Computed values

r²SCAN gives the Au(Si) defect in 2H-SiC (P63mc, No. 186) (1/36 substitution) (remark: doubtful) a total spin moment per cell of 3 μ_B.

LDA predicts that KLiTa2O6 (R3) (remark: doubtful: the cell is unstable against strain in DFT) has a Hill shear modulus of 61.42 GPa, a VRH Young's modulus of 154.4 GPa, a Poisson's ratio νH in the Hill approximation of 0.257, a vL (polycrystal) of 5.138 km s⁻¹, a transverse elastic wave velocity in the polycrystal of 2.939 km s⁻¹ and a Debye temperature from elastic constants of 427.4 K.

r²SCAN gives the Cd(Li) defect in C2 La1 Li1 N4 (P21/m, No. 11) (1/4 substitution) (remark: doubtful: the moment doesn't fit the electron count, so bands are partly filled on this k-mesh) a theoretical widest band gap in the vicinity of the Fermi level of 2.656 eV and a theoretical HOMO-LUMO energy gap ΔEHL of 0.000 eV.

PET-OMat-S (machine-learned potential) predicts that the Bi(Sn) defect in Ge9 Sn1 (I-4m2, No. 119) (1/5 substitution) has an energy of substitution of 0.6 eV.